Calculated properties

Compound & Space group & System & Method & Remark & Result \\
\hline
WNb & Cmmm & (100) facet, 11.2-Å-thick slab & LDA & - & average nearest-neighbor distance ⟨d$_{NN}$⟩ 2.685 angstrom; geometric slab thickness excluding atomic radii 9.512 angstrom; closest atom–atom distance 2.609 angstrom \\
TaNb$_{3}$C$_{4}$ & R$\bar{3}$m & (11$\bar{2}$0) facet, 6.3-Å-thick slab & PBEsol & - & average nearest-neighbor distance ⟨d$_{NN}$⟩ 2.115 angstrom; geometric slab thickness excluding atomic radii 4.702 angstrom; closest atom–atom distance 2.063 angstrom \\
CuInF$_{4}$ & C2/m & (100) facet, 10.3-Å-thick slab & PBEsol & - & average nearest-neighbor distance ⟨d$_{NN}$⟩ 2.026 angstrom; geometric slab thickness excluding atomic radii 9.226 angstrom; closest atom–atom distance 1.855 angstrom \\
Cd$_{2}$ZnS$_{2}$Se & I$\bar{4}$m2 & (100) facet, 4.1-Å-thick slab & PBEsol & - & average nearest-neighbor distance ⟨d$_{NN}$⟩ 2.369 angstrom; geometric slab thickness excluding atomic radii 4.216 angstrom; closest atom–atom distance 2.236 angstrom \\
HfNbN$_{2}$ & P$\bar{6}$m2 & (11$\bar{2}$0) facet, 9.1-Å-thick slab & PBE & - & average nearest-neighbor distance ⟨d$_{NN}$⟩ 2.145 angstrom; geometric slab thickness excluding atomic radii 7.623 angstrom; closest atom–atom distance 2.029 angstrom \\
Ti2CN & P4/mmm & (110) surface, 6.4 Å film & PBE & - & average nearest-neighbor distance ⟨d$_{NN}$⟩ 2.097 angstrom; geometric slab thickness excluding atomic radii 4.433 angstrom; closest atom–atom distance 2.030 angstrom \\
SrZrAg$_{2}$Ga$_{2}$ & Imm2 & (100) facet, 8.6-Å-thick slab & PBE & - & average nearest-neighbor distance ⟨d$_{NN}$⟩ 2.739 angstrom; geometric slab thickness excluding atomic radii 6.806 angstrom; closest atom–atom distance 2.581 angstrom \\
TiGeSi & C2/c & (100) facet, 8.5-Å-thick slab & PBEsol & - & average nearest-neighbor distance ⟨d$_{NN}$⟩ 2.549 angstrom; geometric slab thickness excluding atomic radii 6.517 angstrom; closest atom–atom distance 2.514 angstrom \\
thortveitite (scandium disilicate) & - & (110) facet, 10.2-Å-thick slab & PBEsol & - & average nearest-neighbor distance ⟨d$_{NN}$⟩ 1.718 angstrom; geometric slab thickness excluding atomic radii 9.272 angstrom; closest atom–atom distance 1.626 angstrom \\
trigonal tellurium & P3$_{1}$21 & - & PBE & doubtful & average nearest-neighbor distance ⟨d$_{NN}$⟩ 2.915 angstrom; closest atom–atom distance 2.915 angstrom \\
Zr2AlN & P63/mmc & (10-10) surface, 11.2 Å film & PBEsol & - & average nearest-neighbor distance ⟨d$_{NN}$⟩ 2.375 angstrom; geometric slab thickness excluding atomic radii 9.704 angstrom; closest atom–atom distance 2.178 angstrom \\
1T-VTe2 & P-3m1 & sheet, 2 layers & r2SCAN+D3(BJ) & - & average nearest-neighbor distance ⟨d$_{NN}$⟩ 2.713 angstrom; thickness between the outermost atoms 10.20 angstrom; average layer spacing d$_{avg}$ 6.772 angstrom \\
tetragonal rutile tin dioxide & - & (110) facet, 6.8-Å-thick slab & r2SCAN & - & average nearest-neighbor distance ⟨d$_{NN}$⟩ 2.009 angstrom; geometric slab thickness excluding atomic radii 6.374 angstrom; closest atom–atom distance 1.976 angstrom \\
LiCuS & P42/mmc & (101) surface, 6.4 Å film & PBEsol & - & average nearest-neighbor distance ⟨d$_{NN}$⟩ 2.307 angstrom; geometric slab thickness excluding atomic radii 4.848 angstrom; closest atom–atom distance 2.244 angstrom \\
MoSeTe & P6$_{3}$mc & ultrathin sheet, 3 layers thick & rev-vdW-DF2 & - & average nearest-neighbor distance ⟨d$_{NN}$⟩ 2.610 angstrom; thickness between the outermost atoms 17.03 angstrom; average layer spacing d$_{avg}$ 6.769 angstrom \\
wurtzite cadmium sulphide & - & (10$\bar{1}$0) facet, 14.3-Å-thick slab & PBEsol & - & average nearest-neighbor distance ⟨d$_{NN}$⟩ 2.478 angstrom; geometric slab thickness excluding atomic radii 12.31 angstrom; closest atom–atom distance 2.398 angstrom \\
PdNiSi$_{2}$ & Pmn2$_{1}$ & (100) facet, 6.8-Å-thick slab & PBE & - & average nearest-neighbor distance ⟨d$_{NN}$⟩ 2.304 angstrom; geometric slab thickness excluding atomic radii 5.017 angstrom; closest atom–atom distance 2.230 angstrom \\
Hf2Ag & I4/mmm & (001) surface, 11.8 Å film & PBEsol & - & average nearest-neighbor distance ⟨d$_{NN}$⟩ 2.949 angstrom; geometric slab thickness excluding atomic radii 9.652 angstrom; closest atom–atom distance 2.945 angstrom \\
CoIr2 & C2/c & (001) surface, 6.5 Å film & PBEsol & - & average nearest-neighbor distance ⟨d$_{NN}$⟩ 2.569 angstrom; geometric slab thickness excluding atomic radii 4.258 angstrom; closest atom–atom distance 2.556 angstrom \\
AgP$_{2}$SbSe$_{6}$ & C2 & ultrathin sheet, 2 layers thick & r2SCAN+D3(BJ) & - & average nearest-neighbor distance ⟨d$_{NN}$⟩ 2.315 angstrom; thickness between the outermost atoms 10.39 angstrom; average layer spacing d$_{avg}$ 6.787 angstrom \\
HfNbAl$_{6}$ & C2/m & (010) facet, 9.7-Å-thick slab & PBE & - & average nearest-neighbor distance ⟨d$_{NN}$⟩ 2.714 angstrom; geometric slab thickness excluding atomic radii 7.941 angstrom; closest atom–atom distance 2.643 angstrom \\
Pt3Ag2 & C2/m & (001) surface, 9.0 Å film & r2SCAN & - & average nearest-neighbor distance ⟨d$_{NN}$⟩ 2.730 angstrom; geometric slab thickness excluding atomic radii 8.164 angstrom; closest atom–atom distance 2.704 angstrom \\
In$_{3}$Ga$_{2}$As$_{5}$ & Cm & (010) facet, 6.4-Å-thick slab & PBE & - & average nearest-neighbor distance ⟨d$_{NN}$⟩ 2.559 angstrom; geometric slab thickness excluding atomic radii 4.920 angstrom; closest atom–atom distance 2.464 angstrom \\
wolframite-type MgWO4 & P2/c & (001) surface, 4.9 Å film & PBEsol & - & average nearest-neighbor distance ⟨d$_{NN}$⟩ 1.811 angstrom; geometric slab thickness excluding atomic radii 4.198 angstrom; closest atom–atom distance 1.777 angstrom \\